At the DFT (r2SCAN) level, Sn3GeO8(111) in P21/c shows a surface energy per unit area of 1.23 J m⁻².
According to r²SCAN+rVV10, In30MnSiAs32 in P-43m has a cell volume per atom of 27.8 Å³ per atom.
At the r²SCAN+rVV10 level, Ba4CsGe5 in Cmcm (remark: the magnetic order is undecided) shows a maximum on-site magnetic moment of 0.06 μB, a μ_0M of 0.01 T and a modulus of the electron spin polarization P(E_F) of 4 %.
At the DFT (r2SCAN) level, Ru14B9 in P63/mmc shows a cell volume per atom of 10.8 Å³ per atom.
According to DFT (r2SCAN), GeSi2 in I41/amd has an enthalpy of formation of 0.01 eV atom⁻¹.
At the hybrid DFT (HSE06) level, tin nitride (Sn3N4) in I-43d shows a cell volume per atom of 14.8 Å³ per atom.
At the DFT (PBEsol) level, La2OTe2 in Ibam shows a bulk modulus B_0 of 64 GPa.
At the DFT (r2SCAN) level, Be3Ac4O9 in P21 shows a hole self-trapping energy of 0.90 eV, a STH level depth of 2.41 eV and an O-centered hole polaron level depth of 2.41 eV.
According to r²SCAN+rVV10, Sn2InTe2Br(201) in P21/m has a surface energy per unit area of 0.31 J m⁻².
At the DFT (r2SCAN) level, Al12Si in Im-3 shows a cell volume per atom of 16.6 Å³ per atom.
According to DFT (r2SCAN), V2HfN3(130) in Immm has a surface energy per unit area of 1.60 J m⁻².
At the r²SCAN+rVV10 level, copper molybdate (CuMoO4) in P21/m shows a maximum on-site magnetic moment of 0.66 μB, a μ_0M of 0.00 T and a min(E_non-FM) − E_FM of -32 meV per magnetic atom.
According to r²SCAN+U, copper germanate (CuGeO3) in P21/c has a shear modulus G of 74 GPa and a Young modulus of 194 GPa.
According to DFT (r2SCAN), Ba2SrO5 in I4/mmm (remark: without LO-TO splitting) has an ω_max(Γ) of 945 cm-1.
At the DFT (r2SCAN) level, BiAl2Ti4 in P4/mmm shows a net magnetic moment μ of 0.06 μ_B/atom.
According to DFT (r2SCAN), AlInSiS4 in I222 has a density of 2.74 g/cm^3, an energy relative to the most stable decomposition products of 14 meV per atom and an atomisation energy per atom of 4.10 eV atom⁻¹.
At the DFT (r2SCAN) level, Cu4LuSr2O8 in Cmmm shows a maximum on-site magnetic moment of 0.46 μB, a μ_0M of 0.00 T, a modulus of the electron spin polarization P(E_F) of 0.00 % and a min(E_non-FM) − E_FM of -31 meV per magnetic atom.
According to DFT (r2SCAN), LaTlO3 in P3m1 has a net magnetic moment μ of 0.00 μ_B/atom.
According to RPBE, ThCr2Si2-type Co2SmP2(001) (remark: on (001), nearest to P and Sm) has a DFT-RPBE N2 dissociation barrier starting from the gas-phase molecule of 2.09 eV, a dissociation barrier of adsorbed N2 (RPBE) of 2.66 eV and a RPBE energy of the N2 dissociation transition state relative to the gas-phase molecule and clean surface of 2.09 eV.
According to DFT (r2SCAN), NiMgLa4 in F-43m has a net magnetic moment μ of 0.00 μ_B/atom.
At the r²SCAN+U level, LiY7Ni7TiF40 in P1 shows an enthalpy of formation of -3.47 eV atom⁻¹.
At the DFT (r2SCAN) level, Cd4Pt(211) in Im-3m shows a surface energy per unit area of 0.88 J m⁻².
According to derived from HSE06, and from the study of self-trapping (r²SCAN+rVV10, with the carrier's self-interaction removed), with any spin-orbit correction, K12As4O17 in P1 has a calculated band gap (including any spin-orbit correction) minus the self-trapped hole level depth of 1.81 eV.
At the DFT (r2SCAN) level, NiCoTc2Th2Si4 in Ibam shows a shear modulus G of 72 GPa and a Young modulus of 188 GPa.